Simulation summary

Ta8WOsSb2 (Pmm2) by r2SCAN+rVV10 -> density 16.30 g/cm^3, energy relative to competing phases 89 meV/atom, energy of cohesion 7.61 eV per atom, D(E_F) 0.60 per eV per atom
LiMg2NTe (P4/mmm) by r2SCAN with the gap of HSE06, with independent particles -> extinction coefficient k of the film at 633 nm 0.01, optical constant n of the film at a wavelength of 633 nm 2.97
Ba3Bi2O (Pbam) by r2SCAN+rVV10 -> magnetization M 0.00 μ_B/atom
LiMg2SbP (10-13) surface (P3m1) by r2SCAN+rVV10 -> E_surf 0.33 J/m^2
TaWB2 (Imma) by r2SCAN -> ΔE_f -0.63 eV per atom
WMn2B4 (Immm) by r2SCAN -> largest atomic magnetic moment 2.17 μ_B, magnetisation μ_0M 0.82 T, magnitude of the spin polarisation of the Fermi-level density of states 29 %, E(lowest non-FM order) − E(FM) 19 meV per magnetic atom
osmium ditelluride (Pnnm) by r2SCAN+rVV10 -> compression modulus 135 GPa
tin monosulfide (R3m) by r2SCAN+rVV10 -> density 5.10 g/cm^3, energy relative to competing phases 88 meV/atom, energy of cohesion 3.70 eV per atom [measured: SnS (Pnma): cohesive energy 682 kJ/mol (heats of formation); SnS (orthorhombic, Pnma): density 5.22 g/cm³ (298 K)]
Ga3Al7Se15 (Cm) by r2SCAN -> compression modulus 11 GPa
LiPd3H4 (Pm-3m) by r2SCAN -> ΔE_f -0.22 eV per atom
Sr3Ti2TaO9 (P-3c1) by r2SCAN -> ΔE_f -3.39 eV per atom
magnesium germanium arsenide (I-42d) by r2SCAN+rVV10 -> compression modulus 61 GPa
CaGaC3 (P6_3/mmc) by phonons alone in r2SCAN, at 300 K -> r2SCAN electron mean free path at 300 K, including any spin-orbit correction 20.6 nm, phonon contribution to the electrical resistivity at 300 K 11.90 μΩ-cm
sulvanite-type copper tantalum sulfide (P-43m) by r2SCAN -> magnetization M 0.00 μ_B/atom
GaMoO3 (R3m) by r2SCAN+U -> density 6.34 g/cm^3
GaAlAs2 (P3m1) by HSE06 -> calculated minimum direct energy gap 1.61 eV, calculated SOC-corrected band gap 1.49 eV
TiNb4O5 (R-3m) by PBEsol -> compression modulus 254 GPa
zinc-blende GeC (F-43m), carriers: both by PBEsol, with HSE06's band energies -> μ_h (best axis, full matrix elements) 370 cm2/V·s, hole weighted mobility μ_w (mobility × DOS mass^(3/2)) 540 cm2/V·s, τ_m (holes) 130 fs, absolute value of the Seebeck coefficient S at p = 10¹⁸ cm⁻³ (p-type, same model) 500 μV K⁻¹, acoustic-phonon contribution to the hole resistivity, to the nearest 5% 45 %, HSE06 valence-band density-of-states mass 1.28 m₀
Sc2Ru3Si (11-22) surface (P6_3/mmc) by r2SCAN -> E_surf 2.01 J/m^2
Ga4Ge3SiSe4 (R-3m) by r2SCAN+D4 -> ΔE_f -0.45 eV per atom
2H beta-gallium selenide by vdW-DF-cx -> exfoliation energy per unit area 17.1 meV/Å²
Sc3Se4 (Pm-3m) by r2SCAN+rVV10 -> transport spin polarisation P_t (negative for minority spin) 0.00 %, rms Fermi velocity 6.64 10⁵ m/s, smallest principal value of the plasma frequency tensor 3.52 eV, ρ × λ 26.4 10⁻¹⁶ Ω m², (ρλ)_min (best transport axis) 26.4 10⁻¹⁶ Ω m², worst-axis ρλ product 26.4 10⁻¹⁶ Ω m²
ZnAs2Br2 (R-3m) by rev-vdW-DF2 -> magnetization M 0.00 μ_B/atom
Hf2SnB2 (R-3m) by phonons alone in r2SCAN, at 300 K -> electron MFP at 300 K from r²SCAN 10.4 nm
KHg2AlTe4 (P3121), (10-10) surface by r2SCAN -> E_surf 0.22 J/m^2
BiAuS2 (C2/c) by r2SCAN -> density 7.01 g/cm^3, energy of cohesion 3.15 eV per atom
tantalum trifluoride (C2/m) by r2SCAN+rVV10 -> mean atomic volume 13.0 Å³/atom
LaBi3Te6 (C2/m) by HSE06 -> calculated E_g 1.55 eV
Pb4Sn2TaSbO13 (101) surface (P2_1) by r2SCAN -> ionization potential (IP) 5.74 eV
La2PtP2 (Pnma) by r2SCAN -> magnetization M 0.00 μ_B/atom
Li4Bi3 (Pmmm) by r2SCAN, from the optical spectrum -> Drude plasma frequency 6.23 eV
CoGa2 (Fm-3m) by r2SCAN -> mean atomic volume 14.7 Å³/atom